Crystal  Symmetry  Case  Functional  Remark  Electron effective mass [m₀]
AgAuZnSiS₄  I4̄  -  DFT (r2SCAN)  -  0.20
Ag2CdSiSTe3  P1  P1 order with 50% unlike pairs  DFT (PBEsol)  doubtful: the gap is so narrow that the bands may be inverted  0.10